DFT results

r2SCAN meta-GGA gives Al2NP (space group P3m1, no. 156) a volume per atom of 14.9 A^3/atom.
SevenNet-l3i5 (machine-learned potential) gives AuInTe2 (space group R-3m, no. 166) a volume per atom of 27.5 A^3/atom.